[PBEsol] SiGe5N8 (Pm), -0.5% uniaxial strain along [010] (remark: doubtful): direction-averaged hole mass m_h (harmonic mean) = 4.746 m₀
[PBE] ordered Sn0.5Si0.5O2 (Pmma), under 6 GPa (remark: doubtful): direction-averaged hole mass m_h (harmonic mean) = 1.519 m₀
[PBE] ZrGeSiO6 (P2) (remark: doubtful): direction-averaged hole mass m_h (harmonic mean) = 2.690 m₀
[PW91] ordered Mg0.8Cd0.2O (I4/mmm): direction-averaged hole mass m_h (harmonic mean) = 0.645 m₀
[LDA] B6N5Sb (R32): direction-averaged hole mass m_h (harmonic mean) = 0.311 m₀
[PBEsol+D3] Lu3CuS3Te2 (P-62m), -3% biaxial strain in the (10-10) plane: direction-averaged hole mass m_h (harmonic mean) = 0.534 m₀
[PBE] Ca2TiGeN4 (I-4), (001) in-plane biaxial strain of -2% (remark: doubtful): direction-averaged hole mass m_h (harmonic mean) = 2.328 m₀
[PBE+D3(BJ)] Ga4TeSeS2 (P3m1) (remark: doubtful: the gap is so narrow that the bands may be inverted): direction-averaged hole mass m_h (harmonic mean) = 0.247 m₀
[mBJ] MgPb4S3Se2 (Cm), under +3% shear between [001] and [010]: direction-averaged hole mass m_h (harmonic mean) = 0.275 m₀
[rSCAN] cubic LaAlO3 (Pm-3m), -2.4% biaxial strain in the (111) plane (remark: doubtful): direction-averaged hole mass m_h (harmonic mean) = 0.907 m₀
[PBEsol] InGa2AlAs4 (P-4m2): direction-averaged hole mass m_h (harmonic mean) = 0.074 m₀
[PBEsol] Mg2SiGeO6 (Cm): direction-averaged hole mass m_h (harmonic mean) = 2.726 m₀
[rev-vdW-DF2] Bi2OSBr2 (P-4m2) (remark: doubtful): direction-averaged hole mass m_h (harmonic mean) = 0.738 m₀
[GFN1-xTB (tight binding)] ordered MoS1.75Se0.25 (P3m1), (0001) in-plane biaxial strain of -1% (remark: doubtful: it relaxed to a cell whose proportions differ from the given one's by over 8%): direction-averaged hole mass m_h (harmonic mean) = 1.103 m₀, energy relative to the unstrained structure = 2.062 meV atom⁻¹, half-trace of the in-plane stress tensor (compression negative) = -1.873 GPa
[PBE+D3(BJ)] HfGeTi2O8 (Pmm2), under +0.75% shear between [010] and [001]: direction-averaged hole mass m_h (harmonic mean) = 2.344 m₀, energy relative to the unstrained structure = 0.050 meV atom⁻¹, shear stress = 0.145 GPa
[PBE+D3(BJ)] WSTe (Cm), -1.6% uniaxial strain along [100]: direction-averaged hole mass m_h (harmonic mean) = 0.995 m₀, energy relative to the unstrained structure = 0.811 meV atom⁻¹, tension-positive uniaxial stress = -0.784 GPa